Simulation summary

* Ca5Si2N6 (space group C2/m): PBEsol bulk modulus B 102 GPa
* BaCa2WO6 (space group R3): r2SCAN+U bulk modulus B 114 GPa
* Zr4C3O (space group Pm-3m): r2SCAN bulk modulus B 234 GPa
* Ti2VC3 (space group P63/mmc): PBEsol bulk modulus B 287 GPa
* PtAl2V2Te7 (space group P-3m1): r2SCAN+rVV10 bulk modulus B 34 GPa
* K3AgAl4O8 (space group P21/c): r2SCAN+rVV10 bulk modulus B 85 GPa
* CsRbHfMoN4 (space group P213): r2SCAN bulk modulus B 63 GPa
* BaMg4Ag (space group Pmma): r2SCAN bulk modulus B 30 GPa